Computed values

Within RPBE on rescaled r2SCAN geometries, the V_Al–Cl complex in AlIr in Pm-3m (remark: not checked against measurements; the real crystal is probably full of vacancies, unlike this ideal one; the small cell strains the interstitial, raising its energy) is found to have a base-10 logarithm of the number of vacancies per host atom needed to bind half of the chlorine atoms at 100 °C of -52.1, a base-10 logarithm of the number of vacancies per host atom needed to bind half of the chlorine atoms at 400 °C of -28.9 and a base-10 logarithm of the number of vacancies per host atom needed to bind half of the chlorine atoms at 800 °C of -18.2.